Computed values

We ran DFT-PBE on the (11-20) surface of SrPbCl4 in R-3m (7.5 Å film) and found that its γ_surf is 0.23 J/m². We ran DFT (r2SCAN) on the C_N defect (site 1 of 2) in hexagonal chromium heminitride (1-in-9 replacement) and found that its energy of substitution is 0.96 eV.